Calculated properties

crystal  symmetry  functional  enthalpy of formation [eV atom⁻¹]
Rb5(NO2)(OH)4  P1  HSE06+D3  -1.3